{"formula": "the reactant complex of the gas-phase insertion TaH3Cp2 + SiCl2 → TaH2(SiHCl2)Cp2", "case": "singlet", "xc": "ωB97X-D3(BJ)", "relative entropy at 298 K and 1 bar (vs. separated reactants) [J/(mol K)]": -167.0, "net charge of the first reactant fragment from Hirshfeld population analysis [e]": 0.29}
{"formula": "product complex of the gas-phase ligand exchange Rh(Me-amd)(CO)2 + Zn(C2H5)2 → Rh(C2H5)(CO)2 + Zn(Me-amd)(C2H5)", "case": "singlet; Me-amd: N,N'-dimethylacetamidinate", "xc": "ωB97X-D3(BJ)", "relative entropy at 298 K and 1 bar (vs. separated reactants) [J/(mol K)]": -203.5, "r(Rh–Zn) for the extra bond linking the two reactants [angstrom]": 2.50, "Mayer bond order of the additional Rh–Zn bond between the two reactants": 0.32, "net charge of the first reactant fragment from Hirshfeld population analysis [e]": 0.03}
{"formula": "reactant-side complex (gas-phase protolysis, Ta(NH2)Cl4 + NH3 → Ta(NH2)2Cl3 + HCl)", "case": "singlet state", "xc": "ωB97X-D3(BJ)", "relative entropy at 298 K and 1 bar (vs. separated reactants) [J/(mol K)]": -132.5, "net charge of the first reactant fragment from Hirshfeld population analysis [e]": -0.25}
{"formula": "the product complex of the gas-phase protolysis MoH3Cl2 + H2 → MoH4Cl + HCl", "case": "doublet", "xc": "ωB97X-D3(BJ)", "relative entropy at 298 K and 1 bar (vs. separated reactants) [J/(mol K)]": -103.2, "net charge of the first reactant fragment from Hirshfeld population analysis [e]": -0.03, "excess of spin-up over spin-down electrons on the first reactant's atoms": 1.00}
{"formula": "reactant complex of the gas-phase abstraction CuI + SiCl3 → Cu + SiCl3I", "case": "2S+1 = 2", "xc": "ωB97X-D3(BJ)", "relative entropy at 298 K and 1 bar (vs. separated reactants) [J/(mol K)]": -140.9, "r(Cu–Cl) for the extra bond linking the two reactants [angstrom]": 2.35, "Mayer bond order of the additional Cu–Cl bond between the two reactants": 0.43, "r(Cu–Si) for the extra bond linking the two reactants [angstrom]": 2.28, "Mayer bond order of the additional Cu–Si bond between the two reactants": 0.66, "net charge of the first reactant fragment from Hirshfeld population analysis [e]": 0.01}
{"formula": "reactant complex of the gas-phase reaction Mo(MeCp)(CO)2(NO) + Si(NH2)4 → Mo(NHSi(NH2)3)(CO)2(NO) + MeCpH", "case": "singlet; second reactant: a molecular model of an amino group; surface modeled: silicon nitride; MeCpH: 1-methylcyclopentadiene", "xc": "ωB97X-D3(BJ)", "relative entropy at 298 K and 1 bar (vs. separated reactants) [J/(mol K)]": -161.7, "net charge of the first reactant fragment from Hirshfeld population analysis [e]": -0.01}
{"formula": "reactant complex of the gas-phase abstraction Rh(EtCp)(CO)2 + Cl → Rh(cyclo[C(CHCH3)CHCHCHCH])(CO)2 + HCl", "case": "2S+1 = 2", "xc": "ωB97X-D3(BJ)", "relative entropy at 298 K and 1 bar (vs. separated reactants) [J/(mol K)]": -121.1, "r(Rh–Cl) for the extra bond linking the two reactants [angstrom]": 2.60, "Mayer bond order of the additional Rh–Cl bond between the two reactants": 0.70, "net charge of the first reactant fragment from Hirshfeld population analysis [e]": 0.43, "excess of spin-up over spin-down electrons on the first reactant's atoms": 0.76}
{"formula": "product complex of the gas-phase protolysis Rh(acac)(cod) + HN(CH3)2 → Rh(N(CH3)2)(cod) + Hacac", "case": "singlet; Hacac: acetylacetone (enol), acac: acetylacetonate, cod: 1,5-cyclooctadiene", "xc": "ωB97X-D3(BJ)", "relative entropy at 298 K and 1 bar (vs. separated reactants) [J/(mol K)]": -170.7, "net charge of the first reactant fragment from Hirshfeld population analysis [e]": 0.18}
{"formula": "the product complex of the gas-phase protolysis RuF5 + HI → RuF4I + HF", "case": "quartet", "xc": "ωB97X-D3(BJ)", "relative entropy at 298 K and 1 bar (vs. separated reactants) [J/(mol K)]": -100.6, "net charge of the first reactant fragment from Hirshfeld population analysis [e]": -0.35, "excess of spin-up over spin-down electrons on the first reactant's atoms": 2.87}
{"formula": "the reactant complex of the gas-phase protolysis Al(CH3)2Cl + CH3CH2OH → Al(CH3CH2O)(CH3)2 + HCl", "case": "singlet", "xc": "ωB97X-D3(BJ)", "relative entropy at 298 K and 1 bar (vs. separated reactants) [J/(mol K)]": -165.9, "net charge of the first reactant fragment from Hirshfeld population analysis [e]": -0.30}
{"formula": "pre-reaction complex of the gas-phase oxidative addition CoCl2 + N2H4 → Co(NH2)2Cl2", "case": "S = 3/2", "xc": "ωB97X-D3(BJ)", "relative entropy at 298 K and 1 bar (vs. separated reactants) [J/(mol K)]": -128.8, "net charge of the first reactant fragment from Hirshfeld population analysis [e]": -0.26, "excess of spin-up over spin-down electrons on the first reactant's atoms": 2.92}
{"formula": "reactant complex of the gas-phase oxidative addition IrCp + HCl → IrHCpCl", "case": "triplet spin state", "xc": "ωB97X-D3(BJ)", "relative entropy at 298 K and 1 bar (vs. separated reactants) [J/(mol K)]": -136.6, "net charge of the first reactant fragment from Hirshfeld population analysis [e]": -0.21, "excess of spin-up over spin-down electrons on the first reactant's atoms": 1.91}
{"formula": "reactant complex of the gas-phase abstraction Co(acac)2 + NH2 → Co(CH3C(O)CHC(CH2)O)(acac) + NH3", "case": "quintet; acac: acetylacetonate", "xc": "ωB97X-D3(BJ)", "relative entropy at 298 K and 1 bar (vs. separated reactants) [J/(mol K)]": -133.9, "r(Co–N) for the extra bond linking the two reactants [angstrom]": 1.85, "Mayer bond order of the additional Co–N bond between the two reactants": 1.02, "net charge of the first reactant fragment from Hirshfeld population analysis [e]": 0.04, "excess of spin-up over spin-down electrons on the first reactant's atoms": 3.42}
{"formula": "product complex (PC) for MoHCl3 + H2 → MoH2Cl2 + HCl (protolysis, gas phase)", "case": "triplet spin state", "xc": "ωB97X-D3(BJ)", "relative entropy at 298 K and 1 bar (vs. separated reactants) [J/(mol K)]": -94.4, "net charge of the first reactant fragment from Hirshfeld population analysis [e]": -0.03, "excess of spin-up over spin-down electrons on the first reactant's atoms": 1.98}
{"formula": "product complex for the gas-phase ligand-exchange reaction SnCl4 + Ga(CH3)3 → Sn(CH3)Cl3 + Ga(CH3)2Cl", "case": "singlet state", "xc": "ωB97X-D3(BJ)", "relative entropy at 298 K and 1 bar (vs. separated reactants) [J/(mol K)]": -150.9, "r(Cl–Ga) for the extra bond linking the two reactants [angstrom]": 2.50, "Mayer bond order of the additional Cl–Ga bond between the two reactants": 0.35, "net charge of the first reactant fragment from Hirshfeld population analysis [e]": -0.15}
{"formula": "gas-phase pre-insertion complex of Al(CH3)2Cl and SiHCl leading to Al(SiHCl2)(CH3)2", "case": "singlet state", "xc": "ωB97X-D3(BJ)", "relative entropy at 298 K and 1 bar (vs. separated reactants) [J/(mol K)]": -176.9, "r(Al–Cl) for the extra bond linking the two reactants [angstrom]": 2.31, "Mayer bond order of the additional Al–Cl bond between the two reactants": 0.60, "net charge of the first reactant fragment from Hirshfeld population analysis [e]": 0.01}